DFT results

formula, symmetry, case, theory, result
PtSnSe, P213, "temperature: 600, bands: hse06, carriers: holes, doping: 19", strained cells' stresses (r²SCAN), "longitudinal modulus, as AMSET was given it 198 GPa"
Nb3Mo, Fm-3m, -, r2SCAN, "spin polarisation of the current, negative for the minority spin 0.00 %; lowest plasma frequency of any direction 8.55 eV; highest plasma frequency of any direction 8.55 eV; resistivity times mean free path 5.0 10⁻¹⁶ Ω m²; resistivity times mean free path, along the best axis 5.0 10⁻¹⁶ Ω m²; resistivity times mean free path, along the worst axis 5.0 10⁻¹⁶ Ω m²"